Simulation summary

1. a-InGaZnO4 model prepared by cooling at 3 K/ps, In atom (neighbours O at 2.05, 2.15 and 2.33 Å; nearest metal Ga at 3.20 Å; 1.7 Å from the defect) with the most spin in its sphere at an O vacancy (charge +1; the missing O was bonded to 1 In, 1 Ga and 2 Zn; nearest metals In at 1.7 Å, Ga at 2.0 Å, Zn at 2.3 Å, Zn at 2.6 Å and Ga at 3.5 Å): r2SCAN meta-GGA (remark: a learned potential made the glass; this form is never the stable one in HSE06) net s spin on the atom (in its PAW sphere) 0.200 electrons, net p spin on the atom (in its PAW sphere) 0.113 electrons, net d spin on the atom (in its PAW sphere) -0.007 electrons